Crystal	Symmetry	System	Theory	Remark	Result
aqueous-phase rupture of the Si–O linkage by the HF/H3O⁺ pair in titanium silicate modeled as the cluster SiF3-OTi(OH)3	-	3 further explicit waters, etchant at 1 mol/L, its parts already together, associative path	ωB97M-V/C-PCM//B3LYP-D4	this method missed its lab check; the change with temperature is unreliable; the metal has fewer neighbors than in many solids, so may react far more easily than its film; the metal may hold too few waters; forms with a further bridge, which can be much lower, were left out	log10 of the per-bond transition state theory rate in s⁻¹ at 80 °C with 1 M preformed etchant complex 7.3
interstitial H in amorphous In-Hf-O with an In/Hf atomic ratio of 5/1	-	155-atom sample no. 4	HISS + transition-state theory with r2SCAN prefactors	a learned potential made the glass; the activation energy is too high, to judge by measurements on In-Ga-Zn oxides	base-10 logarithm of the defect diffusivity in cm²/s at 100 °C, Fermi energy at the conduction band edge, with trapping at charge -1 -21.0; base-10 logarithm of the defect diffusivity in cm²/s at 200 °C, Fermi energy at the conduction band edge, with trapping at charge -1 -16.8; base-10 logarithm of the defect diffusivity in cm²/s at 300 °C, Fermi energy at the conduction band edge, with trapping at charge -1 -14.0; base-10 logarithm of the defect diffusivity in cm²/s at 400 °C, Fermi energy at the conduction band edge, with trapping at charge -1 -12.1
added chlorine atom in amorphous W36Si14N50	-	in one cell, at the most stable site, with nearby atoms W 2.54, W 2.75, N 2.77, N 2.85, W 3.18 Å away	r2SCAN	a learned potential made the glass	q_Bader(Cl) -0.65 e; estimated chlorine partial volume v_Cl 5.8 Å^3; Cl-induced change in total cell magnetization 0.27 μ_B; maximum atomic displacement in the host (occurring for N) 1.22 angstrom
bare m-ZrO2(-111) surface	-	W atom (bonded to 6 C) of intact adsorbed W(CO)6, coverage 0.75 per nm²	HSE06 ΔSCF on r2SCAN+rVV10 geometries	its lab check passed, but had no case like this; its calibration, in a metal, may not carry over; less sure for a transition metal in a compound	W 4f7/2 binding energy (referenced to the vacuum level of the adsorbate-free surface, calibrated to one measured line) 36.17 eV
zinc blende ZnS with Ca on 25% of the cation sites	-	stress-free, one quasi-random Zn36Ca12S48 cell	r2SCAN+rVV10	not checked against measurements	a lattice parameter 5.554 angstrom
substrate-free Hf0.5Zr0.5O2 film 8 cation layers thick, cut parallel to the (101) plane of the non-polar Pbcn crystal	-	indexed on a 4.9 × 5.7 × 5.2 Å cell, Hf and Zr in alternate planes, with 2 H2O taken up on each face per 41 Å² cell	r2SCAN+rVV10	not checked against measurements; it may have no barrier to the lower form; sensitive to the arrangement of H; only metastable	layer-averaged bond length for cation layer 7 (layer 1 at the face with the higher vacuum level) 2.109 angstrom; layer-averaged bond length for cation layer 8 (layer 1 at the face with the higher vacuum level) 2.071 angstrom
InGaZnO4 glass	-	reaction Zn-O + NH3 → Zn-NH2 + H-O of one molecule with one Zn-O bond, at one 1.97 Å bond picked as typical, with the attacked Zn bonded to 5 O, and the leaving O to 1 Zn and 3 In at angles of 92°, 115° and 139° to the bond	r2SCAN on r2SCAN+rVV10 geometries	the same calculation in r2SCAN+rVV10 missed its lab check on reaction energies; a learned potential made the glass; other bonds change too; the search is unsure in glasses with a metal; the attacked bond doesn't fully break	net reaction energy E_rxn (reference: molecule in vacuum and empty glass matrix, negative values favorable) 1.78 eV
β-silicon nitride	-	defect pair of the H interstitial and a Mg-for-Si substitution, net spin 1 μB at charge 0 and 0 μB at charge -1, in a metastable form at charge 0	HSE06	-	configuration-coordinate difference ΔQ between the q = 0 and q = -1 equilibrium geometries 1.05 amu^½ Å; largest shift in atomic position between the relaxed 0 and -1 charge states 0.09 angstrom
silylated SiO2 (α-cristobalite, (101) face) with 2.4 –OSi(CH₃)₃ and 2.4 residual OH per nm²	-	Si atom (in Cl2Si; bonded to 2 Cl, and to C and Si of the surface) of reacted SiCl2 (turned into CH3Cl2Si (with CH3 from the slab, on Si)), coverage 0.61 per nm²	r2SCAN on r2SCAN+rVV10 geometries	one of several forms of this termination; other products may be lower	ground-state Bader charge of Si 1.87 e; Bader atomic charge q(Si) in the core-hole final state, hole charge counted 1.16 e; Bader electrons gained by the adsorbate upon core-hole creation (overestimates the charge transfer) 1.03
NO coadsorbed with EtCp on Mo(110) (EtCp preadsorbed at 2.3 nm⁻²)	-	1.75 nm² cell	RPBE//rev-vdW-DF2	the same calculation in rev-vdW-DF2 missed its lab check on clean surfaces	adsorption energy E_ads (negative = bound) -2.74 eV
corundum (alumina)	-	defect pair of a Ga-for-Al substitution and a C-for-Al substitution, charge 0, spin 1/2, about C1 symmetry, nucleus: O with 1 C at 1.38 Å, 2 Al at 1.95 to 2.15 Å and 1 Ga at 2.23 Å, 1.38 Å from the atom with the most spin	HSE06	this charge is never the stable one	l = 1 component of the spin population in the atom's PAW sphere 0.041 electrons
aluminum nitride	-	defect pair of a N vacancy defect and an Y-for-Al substitution, charge +2, spin 1/2, about Cs symmetry, nucleus: Al with 4 N at 1.88 to 1.94 Å, 2.95 Å from the atom with the most spin, mean of 2 alike	HSE06	rough, as it's sensitive to the k-mesh; the isotropic part lacks core polarization	²⁷Al isotropic hyperfine coupling constant 12.3 MHz; ²⁷Al anisotropic hyperfine constant b (A∥ = a + 2b) 0.60 MHz
HfO2	Pca21	Ti on Hf's site next to a vacancy of O, charge +1, spin 1/2, on the O site with 4 Hf at a mean 2.18 Å, about C1 symmetry, nucleus: Hf with 7 O at 2.03 to 2.26 Å, 3.36 Å from the atom with the most spin	r2SCAN on HSE06 geometries	hardly checked against measurements for such a metal; the electron may be partly the host's own; the isotropic part lacks core polarization	¹⁷⁷Hf isotropic hyperfine parameter a_iso 11.4 MHz; axial part (A∥ − A_iso)/2 of the ¹⁷⁷Hf hyperfine tensor -0.33 MHz
rutile (titanium dioxide)	-	Pt-for-Ti substitution, net spin 2 μB at charge +2 and 1 μB at charge +1	DD-r2SCAN	the spin is unsure; depends on the cell's size	configuration-coordinate difference ΔQ between the q = +2 and q = +1 equilibrium geometries 2.31 amu^½ Å; largest shift in atomic position between the relaxed +2 and +1 charge states 0.17 angstrom
nickel monosilicide	Pnma, orthorhombic	tin atoms randomly occupying silicon lattice sites, 12.0 per 100 lattice sites, or 24% of the Si sites	PBEsol	-	minimum Sn–Sn nearest-neighbor distance 2.90 angstrom; closest Sn···Si contact 2.71 angstrom; closest Sn···Ni contact 2.41 angstrom; minimum Si–Si nearest-neighbor distance 2.49 angstrom; closest Si···Ni contact 2.19 angstrom; minimum Ni–Ni nearest-neighbor distance 2.43 angstrom
hydroxylated (0001) surface of hexagonal La2O3 with 10.0 OH groups per nm²	-	O atom (bonded to Mo, and to La of the surface) of intact adsorbed MoO2Cl2, coverage 0.83 per nm²	HSE06 ΔSCF on r2SCAN+rVV10 geometries	its lab check passed, but had no case like this; one of several forms of this termination; the surface is metastable, as it has a lower form; partly dissociated, with a bond stretched by over 18%; the substrate's O line converged slowly; a bond of the surface opens; a little less sure, as it converged slowly	binding energy offset of the oxygen 1s photoemission peak from the substrate's own peak 2.23 eV
hexagonal cadmium sulfide	-	vanadium-for-Cd substitution, in the growth that favours it most, with chemical potentials relative to the elements of -1.59 eV for V and -0.47 eV for Cd	r2SCAN+rVV10 with HSE06 band edges	not checked against measurements	energy of formation for net charge +2 with the electron chemical potential at the VBM -0.72 eV; energy of formation for net charge +1 with the electron chemical potential at the VBM -0.57 eV; energy of formation for net charge 0 with the electron chemical potential at the VBM 1.35 eV; defect formation enthalpy with the Fermi energy at midgap 0.55 eV
gallium nitride	-	defect pair of a S-for-N substitution and a Cd-for-Ga substitution, charge +1, spin 1/2, about C1 symmetry, nucleus: N with 3 Ga at 1.90 to 1.92 Å and 1 Cd at 2.10 Å, 3.63 Å from the atom with the most spin	PBEsol on HSE06 geometries	-	¹⁴N Fermi contact hyperfine constant 1.65 MHz; dipolar hyperfine coupling T of ¹⁴N (A∥ = A_iso + 2T) 3.41 MHz; ¹⁴N nuclear quadrupole coupling constant -0.85 MHz; net unpaired spin inside the atomic Voronoi polyhedron 0.067 electrons
(10-14) NiCl2 with one additional NiCl2 unit	-	reaction Ni* + TMEDA(g) → Ni(TMEDA)* (TMEDA = tetramethylethylenediamine) at the added Ni atom (originally bonded to 4 Cl), 1.44 nm² cell	RPBE//r2SCAN+rVV10	not checked against measurements; its electronic state is in doubt	reaction energy of ligand uptake -1.24 eV
W_i in amorphous LaAlO3	-	charge +4, mean over cells' lowest sites	r2SCAN	a learned potential made the glass	q_Bader(W) 2.24 e; N↑ − N↓ 1 μ_B
ordered Ga0.75Al0.25P	P-43m, cubic	Cu-for-Ga substitution, an ordered alloy	HSE06	less sure for a partly filled d or f shell; this method missed its lab check	(0/1-) thermodynamic transition level above the valence band edge 0.47 eV; (0/1-) thermodynamic transition level below the conduction band edge 1.81 eV; (1-/2-) thermodynamic transition level above the valence band edge 0.99 eV; (1-/2-) thermodynamic transition level below the conduction band edge 1.29 eV
single Sr atom on free-standing monolayer 1H-MoSe2 with a V_MoSe6 vacancy complex (one Mo and its six Se neighbours missing)	-	-	HSE06+rVV10 on r2SCAN+rVV10 geometries	not checked against measurements; the empty opening is metastable; leaving the opening costs more	penetration barrier through the sheet from the landing site 0.32 eV
reaction of HBr with Zn(OH)(H2O)2–TeH (model compound for ZnTe) that cleaves the Zn–Te linkage in aqueous solution	-	3 further explicit waters, etchant at 1 mol/L, its parts already together, a path on which the metal first binds the new group	LC-ωPBE-D3(BJ)/SMD//B3LYP-D4	this method missed its lab check; the change with temperature is unreliable; the metal has fewer neighbors than in many solids, so may react far more easily than its film; the metal may hold too few waters; ωB97M-V's barriers on metals are below measured ones	log10 of the per-bond transition state theory rate in s⁻¹ at 80 °C with 1 M preformed etchant complex 5.5
the aqueous cleavage of the Si-Ge bond of SiH2(GeH3)-GeH3 (a cluster model of SiGe) by water	-	6 further explicit waters, in pure water, associative path	ωB97M-V/SMD//B3LYP-D4	this method missed its lab check	electronic energy of the reactant complex relative to the isolated reactants -27.3 kJ/mol; electronic energy of TS1 (Si–O bond formation and 2 H transfers) relative to the separated reactants 54.4 kJ/mol; electronic energy change from the separated reactants to the first intermediate (adduct) 46.0 kJ/mol; relative electronic energy of TS2 (Si-Ge scission, separated reactants as zero) 50.5 kJ/mol; electronic energy of IM2 (bond cleaved, new group attached to the centre) with respect to the isolated reactants 48.0 kJ/mol; ΔE_elec of the third TS (2 H transfers) relative to the isolated reactants 58.3 kJ/mol
O atom in an interstitial position near the boundary between orthorhombic Hf0.5Zr0.5O2(100) and amorphous SiO2	-	0.4 Å into the orthorhombic Hf0.5Zr0.5O2 from interface 2, bonded to 1 Hf + 1 Si + 1 Zr at charge +2, bonded to 1 Hf + 1 Si + 1 Zr at charge -2	r2SCAN	one site in one model; a metastable level in HSE06; the defect moves or rebonds away from this site; the same calculation in HSE06 missed its lab check	Fermi energy, from the orthorhombic Hf0.5Zr0.5O2 VBM, at which charge states 0 and -1 are equally stable 2.37 eV; Fermi energy, from the orthorhombic Hf0.5Zr0.5O2 VBM, at which charge states -1 and -2 are equally stable 0.88 eV
regular C–O bond in the interfacial region of SiO2 on 4H-SiC(1-100)	-	0.4 Å into the amorphous SiO2 from interface 1, total charge 0, reaction: C-O + H2O → C-OH + H-O	r2SCAN	one path at one site in one model; may include a change elsewhere in the stack; the reactants have a lower arrangement; the products have a lower arrangement; not checked against measurements	energy of the final state relative to the initial state 0.52 eV
clean (100) surface of silicon with p(2×2) ordering of buckled dimers	-	Ti atom (in C6H18N3Ti; bonded to 3 N, and to Si of the surface) of the adsorbed product of the step Ti(NMe2)4 → Ti(NMe2)3* + NMe2*, coverage 0.85 per nm²	r2SCAN ΔSCF on r2SCAN+rVV10 geometries	its lab check passed, but had no case like this; its calibration, in a metal, may not carry over; the product may have lower forms; less sure, as electrons probably drifted into a level that the hole pulls down; less sure for a transition metal in a compound	Ti 2p3/2 binding energy (referenced to the vacuum level of the adsorbate-free surface, calibrated to one measured line) 460.70 eV
4H-silicon carbide	P63mc, hexagonal	defect pair of a Ti-for-Si substitution and a Ga-for-Si substitution, 4H polytype, charge 0, spin 1/2, on the hexagonal site of Si and the quasi-cubic site of Si, about Cs symmetry, nucleus: Si with 4 C at 1.86 to 1.89 Å, 1.86 Å from the atom with the most spin, mean of 2 alike	HSE06	probably depends on the cell's size	net unpaired spin inside the atomic Voronoi polyhedron -0.001 electrons; s-orbital spin population in the atom's PAW sphere -0.001 electrons; l = 1 component of the spin population in the atom's PAW sphere -0.003 electrons; d-orbital spin population in the atom's PAW sphere 0.004 electrons
WS2	P63/mmc	2H polytype, in shear on (10-10) along [-12-10], other stresses relaxed	rev-vdW-DF2	past the first instability in r2SCAN+rVV10	τ_true(γ = 14%) 10.8 GPa; τ_true(γ = 17.5%) 12.0 GPa; τ_true(γ = 21%) 12.3 GPa; τ_true(γ = 24.5%) 11.9 GPa
p(2×2)-O on Ir(111) at a quarter monolayer in fcc hollows	-	band of the bend of CH bonded to two C and Ru (the 5th highest in wavenumber of 6 such; 2 modes per cell) at the reacting site after the step RuCp2 → Ru(C5H5)* + C5H5*, 1.0 nm² cell	rev-vdW-DF2	such values missed their lab check in r2SCAN+rVV10; the product may have lower forms	harmonic band position averaged over modes with intensities as weights 880 1/cm
amorphous In-Zn oxide (In:Zn = 1:1)	-	O atom (bonded to 2 In and 1 Zn; 3.36 Å from the defect) at interstitial H (charge -1; as H on metal; nearest metals Zn at 1.6 Å, In at 2.0 Å, Zn at 2.4 Å, Zn at 2.7 Å and Zn at 3.1 Å)	HSE06 on r2SCAN geometries	such values missed their lab check; a learned potential made the glass; usually not the lowest form at this charge; includes a lasting rearrangement of the glass	¹⁷O quadrupole coupling constant (C_Q) 5.66 MHz
Be-doped BAs (F-43m, 6.25% of B sites substituted, 2.3×10²¹ cm⁻³)	-	periodic array of neutral dopants, at the undoped r2SCAN lattice, no spin-orbit coupling	TASK on r2SCAN geometries	not checked against measurements	hole–dopant scattering potential (rms matrix element × cell volume) for states 0.93 Å⁻¹ apart and 0.52 eV from the band edge 78 eV Å³